Computed values

Ag1 Al2 Cu1 Ti2 [Amm2], V_Ag^{0} defect (12-fold site), supercell of 36 atoms by DFT-PBEsol → density of states within about 0.4 eV of the Fermi energy 0.850 states/eV per atom, spin polarisation near the Fermi level -3.75 %, total magnetization of the cell 11.77 μ_B, maximum site-projected spin moment 1.017 μ_B
BiIn3Te6 [P21/m], sheet, 2 layers by DFT (LDA) → WF 4.68 eV
Ag1 Mg1 Pd2 [P4/mmm], V_Mg^{0} defect, supercell of 32 atoms by DFT-PBEsol → density of states within about 0.4 eV of the Fermi energy 0.451 states/eV per atom
Ga1 Mg1 Pt2 [P6_3/mmc], V_Ga^{0} defect, supercell of 32 atoms by DFT-HSE06 → density of states within about 0.4 eV of the Fermi energy 0.306 states/eV per atom
cubic rubidium nickel fluoride [Pm-3m], V_Ni^{0} defect, supercell of 30 atoms by DFT-PBEsol → average displacement of first-nearest-neighbor atoms away from the defect site 0.234 Å, maximum atomic displacement in the host lattice 0.238 Å
Zr3MoRu2Si3 [Cm], neutral Si-on-Ru antisite, 27-atom cell, from the pure elements by PET-OMat-S (machine-learned potential) → defect formation enthalpy ΔH_f 1.11 eV
Mg2FeTaO6 [R3], Ru substituting for Fe, 1 in 4 by DFT-r2SCAN (remark: not the ground state) → total magnetization of the cell 16 μ_B, maximum site-projected spin moment 3.988 μ_B
Mg1 S8 Zn7 [P3m1], V_Zn^{0} defect (site 1 of 3), 32-atom supercell, elemental reference states by N12 → defect formation enthalpy ΔH_f 4.38 eV
F5 La1 Zn1 [C2/c], V_La^{0} defect, 28-atom supercell, elemental reference states by vdW-DF-cx (remark: doubtful: it includes the strain energy of another functional's geometry) → defect formation enthalpy ΔH_f 18.66 eV
C2 W1 Zr1 [P3], vanadium at the Zr position (6-fold site), 1 of 9 replaced by DFT-HSE06 → density of states within about 0.4 eV of the Fermi energy 0.281 states/eV per atom
Cd3 Mg1 S1 Se3 [Cm] by DFT-r2SCAN → cell volume per atom 27.3 Å^3/atom
Ag1 Ge2 Hf1 [P4/nmm], Si_Ge defect (next to 4 Ge and 4 Hf), 1 of 16 replaced by DFT-r2SCAN → ΔE_sub 0.01 eV